Computed values

RP Sr2TiO4, I4/mmm film in (001) orientation, strained 0% along both in-plane directions; r2SCAN+rVV10 (remark: not checked against measurements); avg. bond distance for Sr: 2.661 Å; shortest Sr bond length: 2.466 Å; effective number of nearest neighbors around Sr: 8.7; largest Sr displacement magnitude u_max from ideal positions: 0.04 Å; avg. bond distance for Ti: 1.952 Å; shortest Ti bond length: 1.938 Å
α-quartz SiO2 (P3221), Ir on Si's site, charge -3, spin 1, about C1 symmetry, nucleus: Ir with 4 O at 1.91 to 2.18 Å and 1 Si at 2.23 Å, part of the defect and with the most spin; PBEsol on HSE06 geometries (remark: transition-metal guests' couplings missed their lab check; the ground state is unsure; the orbital term is left out, and may be large; the isotropic part lacks core polarization); axial ¹⁹³Ir hyperfine coupling b (A∥ = a + 2b): -14.0 MHz
Cl-terminated Si(100)-(2×1), one Cl per surface dimer atom, reaction Cl* + SiMe3(NMe2) → NMe2* + SiMe3Cl (SiMe3(NMe2) = (dimethylamino)trimethylsilane), surface cell area 1.18 nm²; ωB97M-V//r2SCAN+rVV10 (remark: r2SCAN+rVV10 missed its lab check on barriers; a higher saddle may lie on the way); TS energy relative to separated reactants: 1.07 eV
third intermediate in the aqueous cleavage of the Ta-O bond of TaO(OH)2-OTaO(OH)2 (a cluster model of Ta2O5) by HF2⁻ with NH4⁺, 3 further explicit waters, etchant at 1 mol/L, its parts already together, a path on which the metal first binds the new group; at this point: with the bond whole and a new group other than water on the metal; B3LYP-D4/C-PCM; d(Ta–O) for the bond to the leaving group: 2.324 Å
amorphous In-Zn oxide (In:Zn = 1:1), In atom (neighbours O at 2.12, 2.15, 2.19, 2.26 and 2.32 Å; nearest metal Zn at 3.04 Å; 2.18 Å from the defect) with the most spin in its sphere at an O vacancy (charge +1; the missing O was bonded to 2 In and 3 Zn; nearest metals Zn at 1.9 Å, In at 2.2 Å, Zn at 2.4 Å, Zn at 2.6 Å and In at 2.6 Å); r2SCAN (remark: not checked against measurements; a learned potential made the glass; it may ionize in a larger cell; this method's Ga and In couplings were 30 to 70% too small in two measured radicals; the isotropic part lacks core polarization; this form is never the stable one in HSE06); Fermi contact term for ¹¹⁵In: 1737 MHz; ¹¹⁵In hyperfine coupling tensor principal component (smallest in magnitude): 1679 MHz; ¹¹⁵In hyperfine interaction along the principal axis of second-strongest coupling: 1682 MHz; A_max(¹¹⁵In) (hyperfine principal value of largest magnitude): 1849 MHz
Ni2Si (dinickel silicide) (Pnma), Ge dopant on a Ni site, Ni 4c site with nearest-neighbor Si at 2.32 Å; RPBE (remark: not checked against measurements); relative formation energy of Ge (most stable site = 0) under extreme Ni-rich conditions, at which a native defect forms at no energy cost: 3.07 eV; relative formation energy of Ge (most stable site = 0) under extreme Si-rich conditions, at which a native defect forms at no energy cost: 0.00 eV; defect formation energy relative to the lowest-energy Ge site, with chemical potentials halfway between their extremes: 1.53 eV
Ge(100)-(2×1):Cl with one Cl per dimer atom, etch step (*Ge)2(*GeCl)GeCl + H2O(g) → (*Ge)2(*GeCl)Ge(OH) + HCl(g) (H2O replacing Cl), cell area 1.28 nm²; HSE06-D3(BJ)//r2SCAN+rVV10 (remark: r2SCAN+rVV10 missed its lab check on barriers); Ea (from the adsorbed state): 0.89 eV; barrier height relative to the separated reactants: 0.39 eV; backward activation energy Ea,b (adsorbed products as reference): 0.02 eV; maximum energy increase from any state to any later state along the reaction path, counting desorption: 1.15 eV
InGaZnO4 with an amorphous structure, O atom (bonded to 1 Ga and 2 Zn; 3.84 Å from the defect) at an O vacancy holding two H (charge +2; as one H on metal and a hydroxyl; the missing O was bonded to 2 In and 1 Zn; nearest metals In at 2.0 Å, In at 2.3 Å, Zn at 2.7 Å, Ga at 3.4 Å and Ga at 3.6 Å); HSE06 on r2SCAN geometries (remark: such values missed their lab check; a learned potential made the glass; the structure isn't a minimum in HSE06); C_Q (e²qQ/h) of ¹⁷O: 4.76 MHz